Computed values

We ran r²SCAN on Na4SrLa3Ta2V6O24 (space group C2) (remark: the magnetic order is undecided) and found that its total magnetic moment per atom is 0.2 Bohr magnetons per atom.